At the DD-RSH-CAM level, Sr_Ga in zinc blende gallium arsenide shows a shortest Sr–As separation, defect charge +1 of 2.88 Å, a Δr(Sr) from the lattice site, q = +1 of 1.25 Å, a shortest Sr–As separation, defect charge 0 of 2.80 Å, a Δr(Sr) from the lattice site, q = 0 of 1.05 Å, a shortest Sr–As separation, defect charge -1 of 2.81 Å and a Δr(Sr) from the lattice site, q = -1 of 0.98 Å.